First-principles data

[r2SCAN+rVV10//rev-vdW-DF2] sublimation Rh2(C3H3N2)2(CO)4(s) → Rh2(C3H3N2)2(CO)4(g) (C3H3N2 has SMILES c1cn[n-]c1), orthorhombic molecular crystal, Pnma (No. 62), Z = 4 (remark: the same calculation in rev-vdW-DF2 missed its lab check on differences between like compounds): static sublimation energy (no vibrations) = 123.3 kJ/mol, sublimation enthalpy at 298 K (estimated as the static energy minus 2RT) = 118.4 kJ/mol
[transition-state theory on HSE06-D3(BJ)//r2SCAN+rVV10] Cu2O(100) with 5.6 bridging OH per nm² (a model of copper's native oxide), reaction EtOH → OEt* + H* (by O-H scission; EtOH = ethanol), 1.43 nm² cell, gas at 10 Pa (remark: r2SCAN+rVV10 missed its lab check on sticking probabilities; the product can fall back, so it assumes a further step that takes 1 s; with estimated vibrations): log10 of the net rate per site in s⁻¹, ignoring competing reactions (150 °C) = -4.7, log10 of the net rate per site in s⁻¹, ignoring competing reactions (250 °C) = -6.4, log10 of the net rate per site in s⁻¹, ignoring competing reactions (350 °C) = -7.6, log10 of the net rate per site in s⁻¹, ignoring competing reactions (450 °C) = -8.4
[r2SCAN with semicore states] amorphous In-Ga-Zn oxide (In:Ga:Zn = 1:2:1), Ga atom (bonded to 5 O at 1.83 to 1.99 Å), defect-free, quenched sample 1 (remark: such values missed their lab check; a learned potential made the glass): quadrupole coupling C_Q of ⁷¹Ga = 10.1 MHz
[PBEsol on r2SCAN+rVV10 geometries] (001)-oriented polar orthorhombic Hf0.5Zr0.5O2 (space group Pca2_1) between short-circuited zirconium-terminated ZrN(111) electrodes, NaCl-type ZrN strained onto a cation-ordered film of 8 cation planes, sharp-interface monodomain model, polarization relative to the cubic CaF₂-type structure (remark: the same calculation in HSE06 missed its lab check; the electrode is strained by up to 6.7%; a band edge is near the Fermi level in r2SCAN+rVV10, so carriers may spill into the film): electron barrier (interface that the polarization points away from) = 0.73 eV, electron barrier (interface that the polarization points toward) = 0.19 eV, hole barrier (interface that the polarization points away from) = 3.29 eV, hole barrier (interface that the polarization points toward) = 3.83 eV
[r2SCAN+rVV10] enol acetylacetone adsorbed on clean Mo(110), non-dissociative adsorption, θ = 0.89 nm⁻²: shortest bond from adsorbate C to surface Mo = 2.22 Å, shortest bond from adsorbate O to surface Mo = 2.04 Å, shortest bond from adsorbate H to surface Mo = 2.04 Å, largest change in C-O bond length on adsorption = 0.140 Å, largest change in C-C bond length on adsorption = 0.084 Å, largest change in C-H bond length on adsorption = 0.055 Å
[LC-ωPBE-D3(BJ)/SMD//B3LYP-D4] the aqueous cleavage of the Si-Si bond of SiH3-SiH3 (a cluster model of silicon) by HF with H3O⁺, 3 further explicit waters, etchant at 1 mol/L, its parts already together, direct path with no adduct (remark: this method missed its lab check; the change with temperature is unreliable): log10 of the Eyring rate per bond in s⁻¹ (80 °C, 1 mol/L of preassociated etchant) = -10.2
[harmonic transition-state theory on optB88-vdW//rev-vdW-DF2] surface reaction AlH(CH3)* → Al(CH3)* + H* on the Al-terminated γ-TiAl(110) surface (remark: the same calculation in rev-vdW-DF2 missed its lab check on barriers; no saddle, as the path falls straight to the products): log10 of the forward rate constant in s⁻¹ (200 °C) = 12.3, log10 of the forward rate constant in s⁻¹ (300 °C) = 12.4, log10 of the forward rate constant in s⁻¹ (400 °C) = 12.5, log10 of the backward rate constant in s⁻¹ (300 °C, per site at unit coverages) = 7.6
[PBE0-D3(BJ)//ωB97X-D3(BJ)] gas-phase dissociative ionization e⁻ + Ir(MeCp)(CO)2 → Ir(MeCp)(CO)⁺ + CO + 2 e⁻ (remark: not checked against measurements): thermochemical threshold energy at 0 K = 9.82 eV